hybrid DFT (HSE06) run on NaBiHf₂O₆ (Imm2, No. 44), [001] axis strained uniaxially by +1% finished: longest Bi bond length in the first coordination shell = 2.706 Å, mean transverse strain ε_trans = -0.233 %